DFT results

DD-PBE0 on HSE06 geometries predicts that a complex of substitutional Ta on the Hf site and substitutional Sr on the Hf site (Ta$_\text{Hf}$–Sr$_\text{Hf}$) in ferroelectric orthorhombic hafnia (charge 0, spin 1/2, about C1 symmetry, nucleus: Hf with 7 O at 2.03 to 2.27 Å, 4.0 Å from the atom with the most spin) (remark: this charge is never the stable one; the electron may be partly the host's own; the isotropic part lacks core polarization) has an isotropic component of the ¹⁷⁷Hf hyperfine tensor of 16.1 MHz and a dipolar ¹⁷⁷Hf hyperfine coupling constant T (A∥ = a$_{iso}$ + 2T) of 4.77 MHz.